Computed values

We ran DFT (LDA) on Cu3InFe2S6 (C2) (remark: not the ground state; doubtful: it includes the strain energy of another functional's geometry) and found that its formation energy is -0.4 eV per atom. When La6P4TeSe (C2/m) is calculated with optB86b-vdW (remark: doubtful: it includes the strain energy of another functional's geometry), the formation energy is -1.7 eV per atom.